DFT results

gas-phase dissociation Si(CH2SiMe3)F3 → Si(CH2SiMe3)F2 + F by ωB97M-V//ωB97X-D3(BJ) (remark: not checked against measurements) → BDE at 0 K 7.06 eV
gas-phase dissociation MeNHNH2 → NHMe + NH2, parent molecule: methylhydrazine by B2GP-PLYP-D3(BJ)//ωB97X-D3(BJ) (remark: not checked against measurements) → BDE at 0 K 2.58 eV
the gas-phase dissociation ScEtCl2 → ScEtCl + Cl by r²SCAN-D4//ωB97X-D3(BJ) (remark: not checked against measurements) → BDE at 0 K 5.42 eV
the gas-phase dissociation AlFI → AlI + F by r²SCAN-D4//ωB97X-D3(BJ) (remark: not checked against measurements) → BDE at 0 K 4.97 eV
gas-phase dissociation GaMe(NMe2)2 → GaMe(NMe2) + NMe2 by B2GP-PLYP-D3(BJ)//ωB97X-D3(BJ) (remark: not checked against measurements) → BDE at 0 K 3.24 eV
gas-phase dissociation GaMeCl2 → GaMeCl + Cl by B2GP-PLYP-D3(BJ)//ωB97X-D3(BJ) (remark: not checked against measurements) → BDE at 0 K 4.36 eV
SF2Cl → SF2 + Cl (gas phase) by B2GP-PLYP-D3(BJ)//ωB97X-D3(BJ) (remark: not checked against measurements) → BDE at 0 K 1.05 eV
gas-phase dissociation GaH2(OiPr) → GaH(OiPr) + H by r²SCAN-D4//ωB97X-D3(BJ) (remark: not checked against measurements) → BDE at 0 K 3.24 eV
SbHBr → SbH + Br (gas phase) by r²SCAN-D4//ωB97X-D3(BJ) (remark: not checked against measurements) → BDE at 0 K 2.70 eV
the gas-phase dissociation YCl2(OiPr) → YCl2 + OiPr by r²SCAN-D4//ωB97X-D3(BJ) (remark: not checked against measurements) → BDE at 0 K 4.94 eV
gas-phase dissociation InMe(NMe3) → In(NMe3) + CH3 by ωB97M-V//ωB97X-D3(BJ) (remark: not checked against measurements) → BDE at 0 K 2.35 eV
the gas-phase dissociation ReS2 → ReS + S by B2GP-PLYP-D3(BJ)//ωB97X-D3(BJ) (remark: not checked against measurements; a ground state's spin is unsure) → BDE at 0 K 5.30 eV
the gas-phase dissociation AuMe3 → AuMe2 + CH3 by PBE0-D3(BJ)//ωB97X-D3(BJ) (remark: not checked against measurements) → BDE at 0 K 1.69 eV
the gas-phase dissociation ZrF4(NHMe2) → ZrF3(NHMe2) + F by B2GP-PLYP-D3(BJ)//ωB97X-D3(BJ) (remark: not checked against measurements) → BDE at 0 K 6.78 eV
the gas-phase dissociation HfHCl2 → HfCl2 + H by r²SCAN-D4//ωB97X-D3(BJ) (remark: not checked against measurements) → BDE at 0 K 3.15 eV
the gas-phase dissociation NEt2 → CH3CH2NCH2 + CH3, parent molecule: diethylaminyl radical by B2GP-PLYP-D3(BJ)//ωB97X-D3(BJ) (remark: not checked against measurements) → BDE at 0 K 0.93 eV
PbO2 → PbO + O (gas phase) by B2GP-PLYP-D3(BJ)//ωB97X-D3(BJ) (remark: not checked against measurements) → BDE at 0 K 1.55 eV
BH2(PH3) → BH(PH3) + H (gas phase) by CCSD(T)//ωB97X-D3(BJ) (remark: not checked against measurements) → BDE at 0 K 4.19 eV
RhHCl2 → RhCl2 + H (gas phase) by PBE0-D3(BJ)//ωB97X-D3(BJ) (remark: not checked against measurements; a ground state's spin is unsure) → BDE at 0 K 2.27 eV
removal of PF3 from gaseous RhH(PF3)4 to leave RhH(PF3)3 by PBE0-D3(BJ)//ωB97X-D3(BJ) (remark: not checked against measurements) → BDE at 0 K 1.41 eV
InHFCl → InHCl + F (gas phase) by PBE0-D3(BJ)//ωB97X-D3(BJ) (remark: not checked against measurements) → BDE at 0 K 4.62 eV
the gas-phase dissociation SiFClBrI → SiFBrI + Cl by B2GP-PLYP-D3(BJ)//ωB97X-D3(BJ) (remark: not checked against measurements) → BDE at 0 K 4.53 eV
gas-phase dissociation Ir(hfac) → Ir + hfac, hfac: hexafluoroacetylacetonato by B2GP-PLYP-D3(BJ)//ωB97X-D3(BJ) (remark: not checked against measurements; includes a large, rough spin-orbit shift) → BDE at 0 K 3.73 eV
the gas-phase dissociation WCl3(NH2) → WCl2(NH2) + Cl by ωB97M-V//ωB97X-D3(BJ) (remark: not checked against measurements) → BDE at 0 K 3.77 eV